TcCo2In4 in P4/mmm, (103) surface by r²SCAN -> WF 4.16 eV
MnCo$_{2}$Ga$_{4}$ in P4/mmm, tetragonal, (111) face by r²SCAN -> WF 4.32 eV
Ca$_{3}$Au$_{2}$Bi in P$\bar{3}$m1, trigonal, (01$\bar{1}$3) face by r²SCAN+rVV10 -> WF 3.20 eV
MgZr$_{5}$Ru$_{6}$ in P$\bar{3}$m1, trigonal, (0001) face by r²SCAN -> WF 3.87 eV
RuSi$_{2}$ in Cmce, orthorhombic, (110) face by GGA-PBEsol -> WF 4.90 eV
Hf$_{2}$IrGe in P2$_{1}$/m, monoclinic, (001) face by r²SCAN -> WF 2.93 eV
Ti5As3 in Pnma, (010) surface by r²SCAN -> WF 4.13 eV
HfSiS in P4/nmm, tetragonal, (001) face by r²SCAN -> WF 4.69 eV
HfTa2C3 in Immm, (010) surface by r²SCAN -> WF 3.34 eV
B2 PdBe in Pm-3m, (210) surface by r²SCAN -> WF 4.58 eV
Sc$_{3}$Mo$_{4}$ in R$\bar{3}$m, rhombohedral, (01$\bar{1}$2) face by r²SCAN -> WF 3.17 eV
TlAs in P6$_{3}$mc, hexagonal, (11$\bar{2}$0) face by r²SCAN -> WF 4.80 eV
Th$_{2}$Tl$_{3}$ in P4/m, tetragonal, (121) face by r²SCAN -> WF 3.60 eV
Hf$_{2}$Zn in I4/mmm, tetragonal, (105) face by r²SCAN+rVV10 -> WF 4.06 eV
Ag3Au5 in Cmmm, (110) surface by r²SCAN -> WF 4.82 eV
TaNb$_{4}$Ge$_{3}$ in I4/mcm, tetragonal, (001) face by r²SCAN -> WF 3.83 eV
MoNiP in P$\bar{6}$2m, hexagonal, (20$\bar{2}$1) face, spin-restricted by r²SCAN -> WF 4.46 eV
MgNiIn$_{4}$ in I4/mcm, tetragonal, (102) face, spin-restricted by r²SCAN+rVV10 -> WF 4.13 eV
Hf2MoAl3 in R-3m, (21-31) surface by r²SCAN -> WF 3.86 eV
Ta$_{4}$C$_{3}$ in C2/m, monoclinic, (001) face by r²SCAN -> WF 3.66 eV
L12 TiPd3 in Pm-3m, (211) surface by r²SCAN -> WF 4.48 eV
Hf3ZnO in Cmcm, (150) surface by r²SCAN -> WF 3.74 eV
Sc$_{2}$PbP in R$\bar{3}$m, rhombohedral, (10$\bar{1}$4) face by r²SCAN -> WF 3.73 eV
ScNi in Pm$\bar{3}$m, cubic, (110) face, spin-restricted by GGA-PBEsol -> WF 3.59 eV
WSi in P213, (100) surface by r²SCAN -> WF 4.35 eV
Cr$_{3}$Rh$_{7}$ in C2/m, monoclinic, (40$\bar{1}$) face by r²SCAN -> WF 4.48 eV
ZrFe$_{3}$Ge$_{2}$ in P2$_{1}$/m, monoclinic, (10$\bar{1}$) face by r²SCAN -> WF 3.81 eV
Li$_{3}$Ir in Pnma, orthorhombic, (011) face by r²SCAN -> WF 2.59 eV
Zr$_{2}$NiAl$_{3}$ in R$\bar{3}$m, rhombohedral, (20$\bar{2}$5) face, spin-restricted by GGA-PBEsol -> WF 3.97 eV
ZrNbN in P4/nmm, tetragonal, (001) face by GGA-PBEsol -> WF 3.12 eV
MnPd$_{4}$Au$_{3}$ in I4/mmm, tetragonal, (116) face by r²SCAN -> WF 4.98 eV
Ta3Al in Pm-3n, (310) surface by r²SCAN -> WF 4.19 eV